{"compound": "Sr7CaP4", "space_group": "R3m, rhombohedral", "method": "r²SCAN+D3(BJ)", "density of states within about 0.4 eV of the Fermi level [states/eV per atom]": 0.460, "highest zone-centre vibration of the computed cell [cm⁻¹]": 270.8, "energy of mixing from Sr2P and Ca2P in the R-3m structure [meV/atom]": 1.966}
{"compound": "Ti2VBi", "space_group": "P4/mmm", "method": "OFR2", "density of states within about 0.4 eV of the Fermi level [states/eV per atom]": 0.915}
{"compound": "Sn3TiS7Te", "space_group": "P3m1, trigonal", "method": "BEEF-vdW", "remark": "doubtful: it relaxed to a cell whose proportions differ from the given one's by over 8%", "density of states within about 0.4 eV of the Fermi level [states/eV per atom]": 0.235}
{"compound": "Ca2La4Pd3Pt3", "space_group": "I4/mmm, tetragonal", "method": "WC", "density of states within about 0.4 eV of the Fermi level [states/eV per atom]": 0.580}
{"compound": "Mn6FeCoNi4", "space_group": "I4/mmm, tetragonal", "method": "optB86b-vdW", "density of states within about 0.4 eV of the Fermi level [states/eV per atom]": 0.957, "spin polarisation near the Fermi level [%]": 7.03, "largest spin moment on one atom [μB]": 3.370}
{"compound": "Cu2SnSeTe2", "space_group": "Cmc21", "method": "PBEsol", "density of states within about 0.4 eV of the Fermi level [states/eV per atom]": 0.343, "shear modulus (Hill average) [GPa]": 19.46, "Young's modulus (Hill average) [GPa]": 52.44, "Poisson's ratio (Hill average)": 0.347, "longitudinal speed of sound in a polycrystal [km/s]": 3.684, "transverse speed of sound in a polycrystal [km/s]": 1.783}
{"compound": "Ti2WC2", "space_group": "Cm", "method": "TPSS", "density of states within about 0.4 eV of the Fermi level [states/eV per atom]": 0.348}
{"compound": "La6Zn4AlSi", "space_group": "I4/mmm, tetragonal", "method": "HISS", "density of states within about 0.4 eV of the Fermi level [states/eV per atom]": 0.659}
{"compound": "YZn2Al2", "space_group": "Fmmm, orthorhombic", "method": "PBEsol", "density of states within about 0.4 eV of the Fermi level [states/eV per atom]": 0.278, "highest zone-centre vibration of the computed cell [cm⁻¹]": 332.9}
{"compound": "Ni2AlGe", "space_group": "P4/mmm, tetragonal", "method": "WC", "density of states within about 0.4 eV of the Fermi level [states/eV per atom]": 0.393, "highest zone-centre vibration of the computed cell [cm⁻¹]": 321.7}
{"compound": "RhO2", "space_group": "R-3m", "method": "PBEsol", "density of states within about 0.4 eV of the Fermi level [states/eV per atom]": 0.791}
{"compound": "Hf2TaNb3N6", "space_group": "R32, rhombohedral", "method": "AM05", "density of states within about 0.4 eV of the Fermi level [states/eV per atom]": 0.317}
{"compound": "Co2SnPb3", "space_group": "Fmm2, orthorhombic", "method": "r2SCAN", "density of states within about 0.4 eV of the Fermi level [states/eV per atom]": 0.752, "highest zone-centre vibration of the computed cell [cm⁻¹]": 165.7}
{"compound": "LaAg3Al2", "space_group": "P6/mmm, hexagonal", "method": "r²SCAN-L", "density of states within about 0.4 eV of the Fermi level [states/eV per atom]": 0.577}
{"compound": "MoPt3", "space_group": "P6_3/mmc, hexagonal", "method": "LDA", "density of states within about 0.4 eV of the Fermi level [states/eV per atom]": 0.828}
{"compound": "MnCo2Al3", "space_group": "Cmmm, orthorhombic", "method": "MS1", "remark": "not the ground state", "density of states within about 0.4 eV of the Fermi level [states/eV per atom]": 0.460, "largest spin moment on one atom [μB]": 2.930}
{"compound": "Sc3CuIn2", "space_group": "P4/mmm, tetragonal", "method": "r2SCAN", "density of states within about 0.4 eV of the Fermi level [states/eV per atom]": 0.631, "spin polarisation near the Fermi level [%]": 8.15, "highest zone-centre vibration of the computed cell [cm⁻¹]": 245.6, "largest spin moment on one atom [μB]": 0.392}
{"compound": "GeSn2", "space_group": "P3m1, trigonal", "system": "uniaxial strain ∥ [0001]: +4.5%, transverse dimensions constant", "method": "PBEsol", "density of states within about 0.4 eV of the Fermi level [states/eV per atom]": 0.182, "energy relative to the unstrained cell [meV/atom]": 15.40, "uniaxial stress, positive in tension [GPa]": 3.355}
{"compound": "PtNiSi", "space_group": "P4/nmm, tetragonal", "method": "r2SCAN", "density of states within about 0.4 eV of the Fermi level [states/eV per atom]": 0.152}
{"compound": "Sc6Bi2SbS3", "space_group": "C2/m, monoclinic", "system": "uniaxial strain ∥ [010]: +1.6%, transverse dimensions constant", "method": "optB88-vdW", "density of states within about 0.4 eV of the Fermi level [states/eV per atom]": 0.528}
{"compound": "Ti4NbVSi4", "space_group": "P4/m, tetragonal", "method": "PBEsol", "density of states within about 0.4 eV of the Fermi level [states/eV per atom]": 0.562, "shear modulus (Hill average) [GPa]": 111.3, "Young's modulus (Hill average) [GPa]": 273.6, "highest zone-centre vibration of the computed cell [cm⁻¹]": 476.2, "energy of mixing from Ti2NbSi2 and Ti2VSi2 in the P4/mbm structure [meV/atom]": 6.955, "Poisson's ratio (Hill average)": 0.229}
{"compound": "ScNi2Si2", "space_group": "I4/mmm, tetragonal", "system": "with the lattice vectors of EuNi2Si2", "method": "PBEsol", "density of states within about 0.4 eV of the Fermi level [states/eV per atom]": 0.694, "highest zone-centre vibration of the computed cell [cm⁻¹]": 389.3}
{"compound": "RhCd2Zn3", "space_group": "P4/mmm, tetragonal", "method": "SOGGA", "density of states within about 0.4 eV of the Fermi level [states/eV per atom]": 0.322}
{"compound": "BaSr3Mg4", "space_group": "Im-3m, cubic", "method": "vdW-DF3-opt2", "density of states within about 0.4 eV of the Fermi level [states/eV per atom]": 0.899, "energy of mixing from BaMg and SrMg in the Pmma structure [meV/atom]": 5.343}
{"compound": "TaTiB4", "space_group": "Pmmm, orthorhombic", "system": "1:1 superlattice", "method": "PBEsol", "density of states within about 0.4 eV of the Fermi level [states/eV per atom]": 0.237, "shear modulus (Hill average) [GPa]": 253.2, "Young's modulus (Hill average) [GPa]": 590.1, "Drude plasma energy (mean over directions) [eV]": 6.987, "resistivity times mean free path, ρλ (mean over directions) [10⁻¹⁶ Ω m²]": 8.529, "Poisson's ratio (Hill average)": 0.166}
{"compound": "CuAu2BiSe4", "space_group": "I-42m, tetragonal", "method": "optB88-vdW", "density of states within about 0.4 eV of the Fermi level [states/eV per atom]": 0.614}
{"compound": "V2MoRuN2", "space_group": "C2", "method": "TPSS", "density of states within about 0.4 eV of the Fermi level [states/eV per atom]": 0.650}
{"compound": "PtSi2", "space_group": "Fm-3m", "method": "HSE06", "density of states within about 0.4 eV of the Fermi level [states/eV per atom]": 0.217}
{"compound": "Au3C", "space_group": "R-3m, rhombohedral", "method": "PBEsol", "density of states within about 0.4 eV of the Fermi level [states/eV per atom]": 0.436, "shear modulus (Hill average) [GPa]": 20.51, "Young's modulus (Hill average) [GPa]": 58.49, "highest zone-centre vibration of the computed cell [cm⁻¹]": 586.9, "Poisson's ratio (Hill average)": 0.426}
{"compound": "V3ZnC2", "space_group": "P6_3/mmc, hexagonal", "method": "PBEsol", "density of states within about 0.4 eV of the Fermi level [states/eV per atom]": 0.553, "shear modulus (Hill average) [GPa]": 137.5, "Young's modulus (Hill average) [GPa]": 336.2, "elastic constant C11 [GPa]": 419.7, "elastic constant C12 [GPa]": 93.33, "elastic constant C13 [GPa]": 123.2}
{"compound": "As5P3", "space_group": "P3m1, trigonal", "method": "LDA", "remark": "doubtful: it relaxed to a cell whose proportions differ from the given one's by over 8%", "density of states within about 0.4 eV of the Fermi level [states/eV per atom]": 0.191, "highest zone-centre vibration of the computed cell [cm⁻¹]": 386.9}
{"compound": "Hf2TiRh9", "space_group": "P-3m1, trigonal", "method": "r²SCAN+SOC", "density of states within about 0.4 eV of the Fermi level [states/eV per atom]": 0.848}